First-principles data

4H-SiC (P63mc), Mg on Si's site next to a vacancy of C, 4H polytype, charge -2, Cs symmetry, local vibrational mode: the 3rd highest of 3, mostly of atoms other than the defect's Mg, in a phonon gap; r2SCAN (remark: its lab check passed, but had no case like this); Δω_harm (²⁴Mg → ²⁶Mg at the defect Mg): -0.6 cm-1; harmonic wavenumber shift on replacing ¹²C with ¹³C at a neighboring site 2.16 Å from the defect Mg atom: -11.0 cm-1
wurtzite gallium mononitride, (N_i–Al_Ga) defect complex, charge +1, Cs symmetry, local vibrational mode: the highest of 6, mainly a stretch of N-N; r2SCAN; isotopic shift in harmonic frequency on replacing the defect's ¹⁴N with ¹⁵N: -25.7 cm-1; ¹⁴N → ¹⁵N isotope shift of the harmonic frequency for an N atom 1.27 Å from the defect N atom: -24.5 cm-1
diamond-cubic Ge (Fd-3m), Si on Ge's site next to interstitial Li, at the measured lattice, charge +1, C2v symmetry, local vibrational mode: the 3rd highest of 6; r2SCAN; Δω_harm (⁷Li → ⁶Li at the defect): 26.1 cm-1
zinc-blende indium monophosphide, (N_P–Mg_In) defect complex, charge -1, C3v symmetry, local vibrational mode: the 2nd highest of 4, 2-fold degenerate; r2SCAN; isotopic shift in harmonic frequency on replacing the defect's ¹⁴N with ¹⁵N: -14.3 cm-1
hexagonal La2O3 (P-3m1), Zr on La's site next to interstitial H, charge +2, C1 symmetry, local vibrational mode: the highest of 3 found about its light atoms, mainly a stretch of O-H; r2SCAN (remark: the structure may be metastable in r2SCAN; further local modes may be missing; rough, as the stretch pulls hard on its neighbours); Δω_harm (H→D at the defect): -857.8 cm-1; harmonic H/D frequency ratio with the defect's H replaced by D: 1.370; Δω_harm (¹⁶O → ¹⁸O at an O site 0.99 Å from the defect H): -11.3 cm-1
cubic yttrium(III) oxide (Ia-3), (O_i–Si_Y) defect complex, charge +1, C1 symmetry, local vibrational mode: the 3rd highest of 5; r2SCAN (remark: its lab check passed, but had no case like this); Δω_harm (²⁸Si→³⁰Si at defect Si): -10.5 cm-1; Δω_harm (¹⁶O → ¹⁸O at the defect O): -3.8 cm-1; Δω_harm (¹⁶O → ¹⁸O at an O site 1.65 Å from the defect Si): -15.4 cm-1
cubic MgO (magnesium monoxide) (Fm-3m), (Va_Mg–B_Mg) defect complex, charge -1, Cs symmetry, local vibrational mode: the 4th highest of 4; r2SCAN (remark: its lab check passed, but had no case like this; may lie within the host's longitudinal optical band); change in harmonic wavenumber when the defect's boron-11 atom is replaced by boron-10: 19.6 cm-1
bixbyite indium sesquioxide, (Zn_In–Si_In) defect complex, charge 0, C1 symmetry, local vibrational mode: the highest of 4 found about its light atoms, mainly a stretch of O-Si; r2SCAN (remark: its lab check passed, but had no case like this; the structure may be metastable in r2SCAN); Δω_harm (²⁸Si→³⁰Si at defect Si): -12.5 cm-1; Δω_harm (¹⁶O → ¹⁸O at an O site 1.66 Å from the defect Si): -16.4 cm-1